Formula  Case  Method  Remark  ²⁷Al principal hyperfine constant Aii (smallest in magnitude) [MHz]  Intermediate-magnitude principal value of the ²⁷Al hyperfine tensor [MHz]  Aluminum-27 A-tensor principal value with the largest magnitude [MHz]
alpha-Al2O3  N–H complex (N_O–H_i), charge +1, spin 1/2, about C1 symmetry, nucleus: Al with 5 O at 1.82 to 2.01 Å and 1 N at 2.18 Å, 2.18 Å from the atom with the most spin  HSE  the isotropic part lacks core polarization  -12.7  -18.8  -19.0
2H-AlN  N self-interstitial, charge +2, spin 1/2, about C1 symmetry, nucleus: Al with 4 N at 1.83 to 1.95 Å, 2.75 Å from the atom with the most spin  HSE  the isotropic part lacks core polarization  39.7  40.0  65.3